An ordered monolayer of the phosphonic acid C6H7O3P (R-PO(OH)2 → RPO3* + H2, R = phenyl) on unmodified cobalt (0001) (3.17 molecules per nm², 1 per cell) was studied in r²SCAN+rVV10 on rev-vdW-DF2 geometries (remark: not checked against measurements; uncertain by about 0.2 μB), where its spin moment of the ferromagnetic slab after coating minus that before equals 0.8 μB per molecule.
Within optB88-vdW on rev-vdW-DF2 geometries, an ordered monolayer of the thiol C4H10S (R-SH → RS* + ½ H2, R = butyl) on unmodified nickel (111) (4.81 molecules per nm², 1 per cell) (remark: not checked against measurements; uncertain by about 0.2 μB) is found to have a spin moment of the ferromagnetic slab after coating minus that before of -0.5 μB per molecule.